Calculated properties

compound  space group  case  method  remark  energy relative to the Fm-3m order [meV/atom]
tetragonal ScNaK<sub>2</sub>F<sub>6</sub>  P4/mmm  ordered, space group P4/mmm, 67% unlike pairs  r2SCAN  doubtful: it includes the strain energy of another functional's geometry  60.00
tetragonal AgYCs<sub>2</sub>Cl<sub>6</sub>  P4/mmm  ordered, space group P4/mmm, 67% unlike pairs  PET-OMat-S+D3(BJ) (machine-learned potential)  -  27.83
Cs2TlBiBr6  P4/mmm  P4/mmm order with 67% unlike pairs  PET-OMAD-S (machine-learned potential)  -  38.89
tetragonal Sr<sub>2</sub>MgTeO<sub>6</sub>  P4/mmm  ordered, space group P4/mmm, 33% unlike pairs  r2SCAN+D4+SOC  -  252.2
tetragonal SnTiSr<sub>2</sub>O<sub>6</sub>  P4/mmm  ordered, space group P4/mmm, 67% unlike pairs  r2SCAN0  doubtful: it includes the strain energy of another functional's geometry  7.227
Sr6SnPbO2  P4/mmm  P4/mmm order with 67% unlike pairs  PET-MAD-S 1.6 (machine-learned potential)  -  -0.298
tetragonal Ti<sub>2</sub>SrBaO<sub>6</sub>  P4/mmm  ordered, space group P4/mmm, 33% unlike pairs  PBE  -  -6.744
tetragonal TiCa<sub>2</sub>SiO<sub>6</sub>  P4/mmm  ordered, space group P4/mmm, 33% unlike pairs  PBE  -  56.62
tetragonal LaLiCs<sub>2</sub>Cl<sub>6</sub>  P4/mmm  ordered, space group P4/mmm, 67% unlike pairs  LDA (VWN)  doubtful: it includes the strain energy of another functional's geometry  56.07
tetragonal BiNaCs<sub>2</sub>I<sub>6</sub>  P4/mmm  ordered, space group P4/mmm, 67% unlike pairs  HSE06  doubtful: it includes the strain energy of another functional's geometry  57.28
MnPd2Sb  Pm-3m  -  PBEsol  doubtful: it includes the strain energy of another functional's geometry  55.96